Calculated properties

With r²SCANh, we obtain for Ba24RhSn7O40 (I-4) a crystallographic density Dx of 5.93 g/cm^3 and an energy relative to the most stable decomposition products of 102 meV/atom.